At the r2SCAN ΔSCF on r2SCAN+rVV10 geometries level, a surface Cu atom (bonded to 9 Cu, and to Ge of the adsorbate; level with the adsorbate-free surface's top heavy atom) beside reacted Ge(OMe)4 (split into C3H9GeO3 (on Cu) and CH3O (on Cu)) on adsorbate-free Cu (111) facet (coverage 1.14 per nm²) (remark: its lab check passed, but had no case like this; other products may be lower) shows a core-level Cu 2p3/2 binding energy (from the Fermi level, calibrated to one measured line) of 933.10 eV, a core-level Cu 2p3/2 binding-energy shift (relative to the substrate's own line) of 0.30 eV, an initial-state part of the Cu 2p3/2 shift (relative to the substrate's own line) of 0.34 eV and a final-state (screening) part of the Cu 2p3/2 shift (relative to the substrate's own line) of -0.04 eV.